DFT results

Compound	Symmetry	Case	Theory	Remark	Specific surface energy [J m⁻²]
CsDyMgSe3 (011) surface	Cmcm	-	r2SCAN+rVV10	-	0.51
Zr2Se3 (010) surface	C2/m	-	DFT (r2SCAN)	-	0.55
V2MnSi6	C222	(131) surface	DFT (r2SCAN)	-	1.82
Ba2CuO3 (110) surface	Immm	-	r2SCAN+rVV10	-	0.72
Tl2TiO3 (201) surface	Pnma	-	DFT (r2SCAN)	-	0.31
Pb5Hf4ZrO15 (10-14) surface	R3c	-	DFT (r2SCAN)	-	1.19
Ni3InGa3 (0001) surface	P-3m1	spin-paired calculation	DFT (r2SCAN)	-	0.47
ArHgXe34	P-6m2	(10-10) surface	r2SCAN+rVV10	-	0.07
TaMoN2 (10-10) surface	P-6m2	-	DFT (r2SCAN)	-	2.01
NaYZn2S4 (0001) surface	P-3m1	-	r2SCAN+rVV10	-	0.69
LiBaSrMg2AlN4	P21/m	(12-1) surface	DFT (r2SCAN)	-	0.72
InN (20-21) surface	-	-	DFT (r2SCAN)	-	1.76
PdPtCdPb (151) surface	Cmcm	-	DFT (r2SCAN)	-	0.90
Zr3Ta2Si3C (10-10) surface	P63/mcm	-	DFT (r2SCAN)	-	2.28
RaHf2N3	P-3m1	(0001) surface	DFT (r2SCAN)	-	0.33
CaMg2N2 (0001) surface	P-3m1	-	DFT (r2SCAN)	-	0.95
Zr2In	P63/mmc	(11-20) surface	DFT (r2SCAN)	-	1.55
BaPbS2 (110) surface	P21/c	-	DFT (r2SCAN)	-	0.36
CdAl3PbAs5 (01-1) surface	P1	-	DFT (r2SCAN)	may be polar	0.76
Sc15VRu8OsPt7 (11-20) surface	R3m	-	DFT (PBEsol)	-	1.99
LiPrO2	P21/c	(111) surface	DFT (r2SCAN)	-	1.08
Si3O3N2 (100) surface	Cc	-	DFT (r2SCAN)	-	2.57
V3WRe5Al (100) surface	I4/mmm	-	DFT (r2SCAN)	-	3.33
Cu3PSe4 (111) surface	I-42m	-	DFT (r2SCAN)	may be polar	0.37
Cu2Au2O3 (100) surface	I41/amd	-	DFT (r2SCAN)	-	0.92
2H-WSeS	P63mc	(0001) surface	r2SCAN+rVV10	-	0.21
PdGa5Al3O14	Cm	(10-1) surface	DFT (r2SCAN)	may be polar	1.47
Cd4Ta2O9 (0001) surface	P-3c1	-	DFT (r2SCAN)	-	0.60
ScNiB2 (151) surface	Cmcm	spin-paired calculation	DFT (r2SCAN)	-	2.41
Hf2Hg2N (01-13) surface	P-3m1	-	DFT (r2SCAN)	-	1.29
TiW7 (001) surface	P4/mmm	-	DFT (r2SCAN)	-	4.02
Nb24O25 (100) surface	Pm-3m	-	DFT (r2SCAN)	-	1.56